First-principles data

gaseous AsFCl, name: chlorofluoroarsenic / binary-encounter-Bethe (BEB) theory on Hartree-Fock orbitals with an ωB97M-V threshold (remark: this method missed its lab check) / peak value of the total electron ionisation cross-section Q_ion 7.23 Å²
the reaction HfHCpN* → HfCpN* + H* on Hf/N-terminated HfN(100) / r2SCAN+rVV10//rev-vdW-DF2 (remark: this method puts whole depositions too far uphill) / ΔE_rxn (species adsorbed separately) 0.79 eV
clean Ta(110), Cl atom (bonded to 3 Ta of the surface) of the adsorbed product of the step WCl5 → WCl4* + Cl*, 0.81 nm⁻² coverage / RPBE ΔSCF on r2SCAN+rVV10 geometries (remark: not checked against measurements; the product may have lower forms) / ΔBE(Cl 2p3/2) vs. Cl bonded to H in HCl(g) (adsorbate-free surface work function Φ added) -2.90 eV
F-43m ZnTe containing 5.6×10²⁰ cm⁻³ of In_Zn defects (3.12% of Zn sites), periodically arranged neutral impurities, cell dimensions from r2SCAN+rVV10 for the undoped crystal, no spin-orbit interaction / r²SCAN (remark: not checked against measurements; its carriers are neither clearly free nor bound) / calculated majority-channel In s gap-level centroid, E − E_VBM 1.77 eV / calculated majority-spin In s gap-level bottom above the VBM 1.44 eV / calculated top of the majority-spin In s impurity band in the band gap, measured from the valence band maximum 1.86 eV / filling fraction of the majority-spin In s state in the bandgap 96 % / fraction of the majority-spin In s in-gap state localized on In 35 %
elementary step N2H4* → NH2NH* + H* on N(CH3)2-covered Mo(321) with 3.6 preadsorbed N(CH3)2 per nm², A = 1.11 nm² / optB88-vdW//rev-vdW-DF2 (remark: not checked against measurements) / ΔE_rxn (species adsorbed separately) -1.43 eV
hydroxylated α-cristobalite SiO2(101) (single silanols, 4.9 OH/nm²), reaction O-SiH2(NHtBu)* + OH → O-SiH(NHtBu)* + H2O (hydrogen abstraction by a radical; following O-H* + SiH2(NHtBu)2 → O-SiH2(NHtBu)* + tBuNH2; the grafted Si is bonded to one O of the surface), simulation cell of area 1.63 nm² / HSE06-D3(BJ)//r2SCAN+rVV10 with a CCSD(T) cluster correction (remark: not checked against measurements) / overall reaction energy ΔE (isolated reactants → isolated products) -1.14 eV / ΔE_rxn from separated reactants to products still adsorbed on the surface -1.25 eV / gaseous product desorption energy 0.11 eV
(Sr, Sn)-codoped AlN in the rocksalt structure (8.33% and 8.33% of cation sites, respectively), fully relaxed, single Al40Sr4Sn4N48 SQS / r²SCAN (remark: not checked against measurements) / a 4.245 angstrom
clean C54-TiSi2(001), O atom (in C3CoO3; bonded to C, and to Ti of the surface; O-C 1.23 Å, O-surface Ti 2.11 Å) of reacted Co(CO)3(NO) (split into C3CoO3 (on Si and Ti), N (on Si and Ti) and O (on Si and Ti)), 0.64 nm⁻² coverage / r2SCAN on r2SCAN+rVV10 geometries (remark: the thin slab distorts; the surface is metastable, as it has a lower form; other products may be lower) / atoms-in-molecules (AIM) charge on O in the ground state -1.19 e / Bader charge of O with the core hole (hole charge included) -0.78 e / screening electrons gained by the adsorbate with the core hole (Bader count, which overstates charge transfer) 0.87
bare InP(110), F atom (bonded to C; one of 6 alike) of intact adsorbed hexafluoroacetylacetone (enol), coverage 0.68 per nm² / r2SCAN on r2SCAN+rVV10 geometries / atoms-in-molecules (AIM) charge on F in the ground state -0.67 e / Bader charge of F with the core hole (hole charge included) 0.06 e / screening electrons gained by the adsorbate with the core hole (Bader count, which overstates charge transfer) 0.18 / highest minus lowest initial-state F 1s core-level shift (CLS) among like atoms 0.42 eV
Rh(CH2CHCH2)(CH2CHCH)* → Rh(CH2CHCH2)* + CH2CHCH* on the (110) face of RhAl, Al/Rh-terminated, with 3.0 I nm⁻² preadsorbed, A = 1.01 nm² / RPBE//rev-vdW-DF2 (remark: the barrier may be too high, as the path starts above the reactants' lowest state; the saddle has no imaginary mode on a rigid slab; the barrier may be too low, as DFT didn't follow the whole path) / activation energy from the adsorbed reactant 1.47 eV / reverse reaction barrier with respect to separately adsorbed products 1.36 eV
H-terminated diamond(111) surface, one H atom per outermost C atom, C atom (in C6H18HfN3; bonded to 3 H and N; one of 6 alike) of the adsorbed product of the step C-H* + Hf(NMe2)4 → C-Hf(NMe2)3* + HNMe2, 1.14 nm⁻² coverage / r2SCAN ΔSCF on r2SCAN+rVV10 geometries (remark: not checked against measurements; the product may have lower forms) / C 1s binding-energy shift relative to gas-phase Hf(NMe2)4 (C bonded to 3 H and N), averaged over 8 atoms of this kind -0.61 eV / initial-state part of the C 1s shift relative to C bonded to 3 H and N in gaseous Hf(NMe2)4, a mean over 8 such atoms 0.47 eV / final-state effect on the carbon 1s binding-energy shift relative to carbon bonded to 3 H and N in gas-phase Hf(NMe2)4, averaged over 8 such sites -1.08 eV
NH3 adsorbed on Ir(211) precovered with 1.6 (Cp) per nm², 1.82 nm² cell / optB88-vdW//rev-vdW-DF2 (remark: the same calculation in rev-vdW-DF2 missed its lab check on clean surfaces) / energy of adsorption (negative = exothermic) -1.16 eV
sapphire (Al2O3), substitutional tin on the aluminum site (Sn(Al)), total magnetic moment 0 μB for q = +1 and 1 μB for q = 0 / DD-r2SCAN (remark: one charge is never the lowest (negative U)) / trap level E_t − E_v (+/0) 7.19 eV / trap depth E_c − E_t (+/0) 2.96 eV
amorphous indium gallium zinc oxide with an atomic ratio of In:Ga:Zn = 1:3:6, O atom (of those within 4 Å) whose 1s level changes most at an O vacancy (charge +2) / r2SCAN with a full core hole (remark: such values missed their lab check; a learned potential made the glass; some sites aren't minima in HSE06; most sites include a lasting rearrangement of the glass) / O K-edge absorption centroid shift relative to the same atom without the defect, averaged over 37 sites -0.08 eV / shift in the centre of gravity of the O K-edge absorption with respect to the same atom in the absence of the defect, minimum across 37 sites -0.78 eV / ΔE_centroid (O K-edge XAS, same atom with defect minus without, max over 37 sites) 0.42 eV / standard deviation (1σ) of the O K-edge absorption centroid shift over 37 sites 0.27 eV / O K-edge absorption centroid shift relative to the same atom without the defect, averaged over the 4 sites coordinated by 2 Ga and 1 Zn -0.09 eV / O K-edge absorption centroid shift relative to the same atom without the defect, averaged over the 3 sites coordinated by 2 Ga and 2 Zn -0.43 eV
Si(100)(2×1) with two I atoms per dimer (one on each Si), etch step (*Si)2(*SiI)SiI + H2O(g) + H2O(g) → (*Si)2(*SiI)Si(OH) + HI(g) + H2O(g) (H2O replacing I, with a second H2O as the proton's relay), in-plane cell area of 1.18 nm² / HSE06-D3(BJ)//r2SCAN+rVV10 (remark: r2SCAN+rVV10 missed its lab check on barriers; a higher saddle may lie on the way; includes the strain of a crowded layer) / activation energy E_a with respect to the adsorbed reactant state 1.18 eV / TS energy relative to isolated reactants 0.60 eV
cyclo[C(CH2CH3)CH2CH2CH2CH]* → cyclo[C(CH2CH3)CH2CH2CHCH]* + H* on Al/Ru-terminated RuAl(110) / harmonic transition-state theory on RPBE//rev-vdW-DF2 (remark: the reactant is unbound in this method, so this means little) / log10 of the rate constant of the forward reaction in s⁻¹ at 200 °C 9.7 / log10 of the rate constant of the forward reaction in s⁻¹ at 300 °C 10.3 / log10 of the rate constant of the forward reaction in s⁻¹ at 400 °C 10.7
ZrN in Fm-3m, No. 225, under [211] uniaxial tensile stress / r²SCAN / elastic strain energy per atom under a tensile strain of 1% 1.3 meV atom⁻¹ / elastic strain energy per atom under a tensile strain of 2.5% 8.2 meV atom⁻¹ / elastic strain energy per atom under a tensile strain of 5% 31.8 meV atom⁻¹ / elastic strain energy per atom under a tensile strain of 7.5% 68.9 meV atom⁻¹ / elastic strain energy per atom under a tensile strain of 10% 117.1 meV atom⁻¹ / elastic strain energy per atom under a tensile strain of 12.5% 173.0 meV atom⁻¹
hydroxylated monoclinic ZrO2(001) surface (7.5 bridging OH/nm²), surface O atom (bonded to 2 Zr, and to Al of the adsorbate; 0.2 Å below the adsorbate-free surface's top heavy atom) beside the adsorbed product of the step O-H* + AlMe2Cl → O-AlMeCl* + CH4, 0.93 nm⁻² coverage / r2SCAN+rVV10 (remark: the product may have lower forms) / shortest O–Zr bond length 2.04 angstrom / largest bonded O–Zr distance 2.16 angstrom / O(surface)-Al(adsorbate) bond distance 1.84 angstrom
(001)-(2×1) surface of Ge, clean away from the reaction site, reaction BCl2* → BCl* + Cl* (decomposition of an adsorbed fragment; the group's Cl moves to a surface Ge atom that is three or more bonds from its site, and its B atom bonds to a surface Ge atom that is bonded to its site) at neighbouring atoms of two dimers in one row (Ge-BCl2 and Ge-Cl), surface supercell of 2.56 nm² / HSE06-D3(BJ)//r2SCAN+rVV10 (remark: r2SCAN+rVV10 missed its lab check on barriers; other bonds change too) / reverse reaction barrier 0.74 eV
bare NiAl(110) surface, ordered monolayer of the thiol C7H8S (R-SH → RS* + ½ H2, R = benzyl) / rev-vdW-DF2 (remark: this kind of calculation missed its lab check) / coverage Γ with the lowest energy per adsorbed molecule (3.46 or 4.33) 4.33 molecules/nm²
O-vacancy defect near the interface of an amorphous La2O3 film on amorphous SiO2, 5.9 Å into the amorphous SiO2 from interface 1, total charge 0, reaction: Si-Si + H2O → Si-OH + H-Si / HISS (remark: one path at one site in one model; not checked against measurements) / E_a (forward) 1.32 eV / activation energy of the reverse reaction 2.51 eV / reaction energy (negative = exothermic) -1.19 eV
isolated slab with 6 metal-atom layers built from bulk antipolar Pbca Hf0.5Zr0.5O2 in the (010) orientation, bare slab with cations ordered in alternating Hf and Zr planes, Miller indices for a 10.0 × 5.2 × 5.1 Å cell / r2SCAN on r2SCAN+rVV10 geometries (remark: not checked against measurements; it may have no barrier to the lower form; only metastable) / surface energy σ (mean of both faces) 1.83 J m⁻² / E_rel (reference: bulk monoclinic P21/c) 522.8 meV per cation / magnitude of the vacuum-level step across the film 0.90 eV
a-In-Ga-O (cation ratio In:Ga = 2:1), O atom (bonded to 3 In at 2.08 to 2.20 Å), quenched, defect-free, sample ID 6 / HSE06 on r2SCAN geometries (remark: such values missed their lab check; a learned potential made the glass) / C_Q(¹⁷O) 4.58 MHz
an adlayer of NO on Rh(100), 1.16 nm² cell / optB88-vdW//rev-vdW-DF2 / integral adsorption energy per adsorbate at 12.0 nm⁻² (negative if bound) -2.44 eV / integral adsorption energy per adsorbate at 13.8 nm⁻² (negative if bound) -2.32 eV
zinc blende GaAs in F-43m, No. 216, carbon–vacancy defect pair (C(As)–V(Ga)), total magnetic moment 2 μB for q = -2 and 1 μB for q = -3 / HISS (remark: the pair isn't bound at some charges; such barriers missed their lab check, and real ones can be far lower) / classical electron-capture energy barrier from the crossing of the configuration-coordinate curves, initial charge -2 0.14 eV / Marcus barrier for conduction-band electron capture by the -2 charge state 0.25 eV / activation barrier for capture of a hole at charge -3, Marcus model 0.28 eV
3C-SiC(001)-2×1 with the rest of the surface covered by H, reaction H(g) + Cl* → HCl(g) (abstraction by a radical) at a surface Si atom, neighbouring Si capped by H, 1.52 nm² simulation cell / transition-state theory on RPBE//r2SCAN+rVV10 (remark: r2SCAN+rVV10 missed its lab check on barriers) / decadic logarithm of the rate per available site in 1/s, from the gas phase over the barrier, at 1 Torr and 1100 °C 4.6 / decadic logarithm of the rate per available site in 1/s, from the gas phase over the barrier, at 1 Torr and 1350 °C 4.8 / decadic logarithm of the rate per available site in 1/s, from the gas phase over the barrier, at 1 Torr and 1600 °C 4.9
InGaZnO4 in the amorphous state, O atom (bonded to 1 In, 1 Ga and 1 Zn; to 1 In, 1 Ga and 2 Zn without the defect; 3.83 Å from the defect) at interstitial H (charge +1; as a hydroxyl; nearest metals Ga at 2.5 Å, Ga at 2.5 Å, In at 2.8 Å, In at 2.8 Å and Ga at 3.2 Å) / HSE06 on r2SCAN geometries (remark: such values missed their lab check; a learned potential made the glass; includes a lasting rearrangement of the glass) / C_Q(¹⁷O) 4.87 MHz
polar orthorhombic (Pca21) HfO2 with Sr on 6.25% of the cation sites and Ta on 12.5% of the cation sites, stress-free, one quasi-random Hf26Ta4Sr2O64 cell / HSE (remark: not checked against measurements) / a 5.267 angstrom / unit-cell dimension along the b axis 5.046 angstrom / unit-cell parameter c 5.103 angstrom
isolated W adatom on Ru(0001) with 25% Cu in the top layer / transition-state theory on PBEsol with r2SCAN+rVV10's prefactor (remark: not checked against measurements; the added element's arrangement is assumed) / single-path hopping rate in the most favorable direction at 25 °C 2.9e-12 s⁻¹ / single-path hopping rate in the most favorable direction at 100 °C 1.9e-07 s⁻¹ / single-path hopping rate in the most favorable direction at 250 °C 0.059 s⁻¹ / single-path hopping rate in the most favorable direction at 400 °C 66 s⁻¹
surface step NH3* + I* → NH2* + HI* on the (110) face of tungsten / rev-vdW-DF2 (remark: a lower path, on which other bonds change too, may exist) / TS N···H distance (bond cleavage) 2.22 angstrom / hydrogen-iodine distance in the activated complex (bond being formed) 1.74 angstrom / abs(ν_imag) at the TS, rigid slab 318 1/cm / net Bader charge of the adsorbate at the transition state -0.46 e / ZPE correction to the forward barrier -0.21 eV
A-La2O3, substitutional cobalt on the lanthanum site (Co(La)), charge +2, spin 3, about Cs symmetry, nucleus: Co with 4 O at 1.79 to 1.84 Å, part of the defect and with the most spin / r2SCAN on HSE06 geometries (remark: a lower, rearranged state exists) / N↑ − N↓ in the atom's Voronoi cell 3.137 electrons
β-Si3N4(0001) with 6.0 NH2 and 6.0 NH per nm², reaction N-H* + TiF4 → N-TiF3* + HF (first ligand exchange), 1.50 nm² cell / transition-state theory on HSE06-D3(BJ)//r2SCAN+rVV10 (remark: r2SCAN+rVV10 missed its lab check on barriers; the products lie above the transition state) / decadic logarithm of the rate of passage over the barrier (s⁻¹ per empty site) starting from gas at 1 Torr and 300 °C 0.7 / decadic logarithm of the rate of passage over the barrier (s⁻¹ per empty site) starting from gas at 1 Torr and 400 °C 0.9 / log10 of the rate constant (s⁻¹) for reaction from the adsorbed state at 100 °C -3.3 / log10 of the rate constant (s⁻¹) for reaction from the adsorbed state at 200 °C 0.2 / log10 of the rate constant (s⁻¹) for reaction from the adsorbed state at 300 °C 2.5 / log10 of the rate constant (s⁻¹) for reaction from the adsorbed state at 400 °C 4.1